Calculated properties

Formula & Case & Functional & Remark & Gallium-71 quadrupolar coupling C_Q [MHz] & Quadrupolar asymmetry parameter ηQ \\
\hline
amorphous-phase InGaZnO4 & Ga atom (bonded to 4 O; 3.50 Å from the defect) at an O vacancy holding two H (charge +2; as one H on metal and a hydroxyl; the missing O was bonded to 1 Ga and 3 Zn; nearest metals Zn at 1.8 Å, Zn at 1.9 Å, Zn at 2.7 Å, Ga at 3.1 Å and In at 3.4 Å) & DFT (r2SCAN) & such values missed their lab check; a learned potential made the glass & -11.4 & 0.74 \\